- non-crystalline In-Ga oxide of metal composition In:Ga = 1:5, O atom (bonded to 1 In and 3 Ga; to 1 In and 2 Ga without the defect; 2.87 Å from the defect) at interstitial H (charge -1; as H on metal; nearest metals Ga at 1.5 Å, Ga at 2.6 Å, Ga at 2.7 Å, In at 2.8 Å and Ga at 3.1 Å): LAK on r2SCAN geometries (remark: such values missed their lab check; a learned potential made the glass; usually not the lowest form at this charge; includes a lasting rearrangement of the glass) ¹⁷O quadrupolar coupling constant C_Q -2.03 MHz
- non-crystalline Ga-Zn oxide of metal composition Ga:Zn = 2:1, O atom (bonded to 2 Ga and 1 Zn at 1.85 to 2.00 Å) (the lower in coupling of 2 such), defect-free, quenched sample 8: LAK on r2SCAN geometries (remark: such values missed their lab check; a learned potential made the glass; the sign means little, as η is near 1) ¹⁷O quadrupolar coupling constant C_Q -4.75 MHz
- non-crystalline Ga-Zn oxide of metal composition Ga:Zn = 5:1, O atom (bonded to 3 Ga; 2.89 Å from the defect) (the higher in coupling of 2 such) at interstitial H (charge -1; as a hydroxyl; nearest metals Ga at 2.3 Å, Zn at 2.4 Å, Ga at 2.6 Å, Ga at 3.1 Å and Zn at 3.2 Å): HSE06 on r2SCAN geometries (remark: such values missed their lab check; a learned potential made the glass; metals trap two of the electrons) ¹⁷O quadrupolar coupling constant C_Q 5.82 MHz
- amorphous In-Ga-Zn oxide (In:Ga:Zn = 10:1:1), O atom (bonded to 4 In; 3.68 Å from the defect) at an O vacancy (charge 0; the missing O was bonded to 4 In; nearest metals In at 1.8 Å, In at 2.0 Å, In at 2.4 Å, In at 2.7 Å and In at 3.9 Å): r²SCAN (remark: such values missed their lab check; a learned potential made the glass) ¹⁷O quadrupolar coupling constant C_Q 1.54 MHz, quadrupolar asymmetry parameter ηQ 0.56
- non-crystalline In-Zn oxide of metal composition In:Zn = 2:1, O atom (bonded to 2 In and 1 Zn; to 2 In and 2 Zn without the defect; 2.88 Å from the defect) at an O vacancy (charge +2; the missing O was bonded to 3 In; nearest metals In at 2.0 Å, In at 2.3 Å, Zn at 3.3 Å, In at 3.3 Å and In at 3.6 Å): HSE06 on r2SCAN geometries (remark: such values missed their lab check; a learned potential made the glass; the structure isn't a minimum in HSE06; includes a lasting rearrangement of the glass) ¹⁷O quadrupolar coupling constant C_Q 5.02 MHz
- non-crystalline In-Ga oxide of metal composition In:Ga = 1:2, O atom (bonded to 3 Ga; 2.86 Å from the defect) at interstitial H (charge -1; as a hydroxyl; nearest metals Ga at 2.5 Å, Ga at 2.6 Å, In at 2.6 Å, Ga at 2.8 Å and In at 2.8 Å): r²SCAN (remark: such values missed their lab check; a learned potential made the glass; metals trap two of the electrons, and in HSE06 such forms are almost never as stable as charge +1; includes a lasting rearrangement of the glass) ¹⁷O quadrupolar coupling constant C_Q 5.07 MHz, quadrupolar asymmetry parameter ηQ 0.67
- non-crystalline In-Ga oxide of metal composition In:Ga = 1:1, O atom (bonded to 1 In and 2 Ga at 1.91 to 2.11 Å), defect-free, quenched sample 7: r2SCAN with semicore states (remark: such values missed their lab check; a learned potential made the glass) ¹⁷O quadrupolar coupling constant C_Q 4.20 MHz
- amorphous InGaZnO_x (In/Ga/Zn molar ratio 2/3/1), O atom (of a hydroxyl; neighbours In at 2.14 Å (which has 5 O), In at 2.37 Å (6 O), In at 2.43 Å (5 O); H at 0.986 Å; 0.99 Å from the defect) at interstitial H (charge +1; as a hydroxyl; nearest metals In at 2.5 Å, In at 2.6 Å, In at 2.8 Å, In at 2.9 Å and Ga at 3.1 Å): HSE06 on r2SCAN geometries (remark: such values missed their lab check; a learned potential made the glass) ¹⁷O quadrupolar coupling constant C_Q -4.77 MHz, quadrupolar asymmetry parameter ηQ 0.46
- amorphous In-Ga-Zn oxide (In:Ga:Zn = 3:2:1), O atom (bonded to 2 In and 1 Zn; 2.46 Å from the defect) at interstitial H (charge -1; as H on metal; nearest metals In at 1.8 Å, In at 1.9 Å, In at 2.7 Å, In at 3.0 Å and Zn at 3.2 Å): r²SCAN (remark: such values missed their lab check; a learned potential made the glass; usually not the lowest form at this charge) ¹⁷O quadrupolar coupling constant C_Q 2.75 MHz, quadrupolar asymmetry parameter ηQ 0.28
- amorphous InGaZnO_x (In/Ga/Zn molar ratio 3/1/1), O atom (bonded to 2 In and 1 Ga; 3.19 Å from the defect) at an O vacancy holding two H (charge +2; as one H on metal and a hydroxyl; the missing O was bonded to 3 In and 1 Zn; nearest metals In at 2.1 Å, In at 2.2 Å, Zn at 2.7 Å, In at 2.7 Å and Zn at 2.9 Å): r²SCAN (remark: such values missed their lab check; a learned potential made the glass) ¹⁷O quadrupolar coupling constant C_Q 5.40 MHz, quadrupolar asymmetry parameter ηQ 0.32
- non-crystalline In-Ga oxide of metal composition In:Ga = 2:1, O atom (bonded to 1 In and 2 Ga; 3.24 Å from the defect) at an O vacancy (charge +2; the missing O was bonded to 3 In; nearest metals In at 2.3 Å, In at 2.6 Å, Ga at 2.9 Å, In at 3.3 Å and Ga at 3.4 Å): HSE06 on r2SCAN geometries (remark: such values missed their lab check; a learned potential made the glass) ¹⁷O quadrupolar coupling constant C_Q 6.03 MHz
- a-InGaZnO₄ (cooling rate 3 K/ps), O atom (bonded to 1 In, 1 Ga and 1 Zn; to 2 In and 1 Ga without the defect; 1.65 Å from the defect) at an O vacancy (charge +2; the missing O was bonded to 2 In and 2 Zn; nearest metals Zn at 2.1 Å, In at 2.2 Å, In at 2.3 Å, Zn at 2.5 Å and Ga at 2.7 Å): HSE06 on r2SCAN geometries (remark: such values missed their lab check; a learned potential made the glass; includes a lasting rearrangement of the glass) ¹⁷O quadrupolar coupling constant C_Q 5.92 MHz
- amorphous InGaZnO_x (In/Ga/Zn molar ratio 1/2/1), O atom (bonded to 2 In and 1 Ga at 1.86 to 2.19 Å), defect-free, quenched sample 8: LAK on r2SCAN geometries (remark: such values missed their lab check; a learned potential made the glass; the sign means little, as η is near 1) ¹⁷O quadrupolar coupling constant C_Q -4.25 MHz
- amorphous In-Ga-Zn oxide (In:Ga:Zn = 1:4:1), O atom (bonded to 2 Ga and 1 Zn at 1.85 to 1.96 Å), defect-free, quenched sample 6: LAK on r2SCAN geometries (remark: such values missed their lab check; a learned potential made the glass) ¹⁷O quadrupolar coupling constant C_Q 4.27 MHz
- non-crystalline In-Zn oxide of metal composition In:Zn = 1:5, O atom (bonded to 1 In and 3 Zn; to 1 In and 4 Zn without the defect; 3.26 Å from the defect) at interstitial H (charge -1; as a hydroxyl; nearest metals Zn at 2.3 Å, Zn at 2.3 Å, Zn at 2.6 Å, In at 2.6 Å and In at 2.6 Å): LAK on r2SCAN geometries (remark: such values missed their lab check; a learned potential made the glass; metals trap two of the electrons, and in HSE06 such forms are almost never as stable as charge +1) ¹⁷O quadrupolar coupling constant C_Q -2.58 MHz
- amorphous InGaZnO_x (In/Ga/Zn molar ratio 2/1/2), O atom (bonded to 2 Ga and 2 Zn; to 1 In, 1 Ga and 2 Zn without the defect; 2.58 Å from the defect) at an O vacancy holding one H (charge +1; as H on metal; the missing O was bonded to 2 Ga and 1 Zn; nearest metals Ga at 1.7 Å, Zn at 2.1 Å, Ga at 2.8 Å, Zn at 2.9 Å and In at 3.4 Å): HSE06 on r2SCAN geometries (remark: such values missed their lab check; a learned potential made the glass; includes a lasting rearrangement of the glass) ¹⁷O quadrupolar coupling constant C_Q 3.61 MHz